| Formula | Space group | Method | Remark | Net magnetic moment [μB/atom] |
|---|---|---|---|---|
| Co2Ni2B | Ibam | r2SCAN meta-GGA | - | 0.80 |
| ZrV4C4 | I4/m | GGA-PBEsol | - | 0.00 |
| ZnFeO3 | R3 | r²SCAN+U | - | 0.80 |
| Gd6FeBi2 | P-62m | r²SCAN+rVV10 | - | 5.12 |
| Li7Mo8O16 | Cm | r²SCAN+U | the magnetic order is undecided | 0.03 |
| LiZrP | Pnma | r2SCAN meta-GGA | - | 0.00 |
| Cs2HfO3 | Cmcm | r2SCAN meta-GGA | - | 0.00 |
| Gd3CuAl5 | P-62m | r2SCAN meta-GGA | the magnetic order is undecided | 0.00 |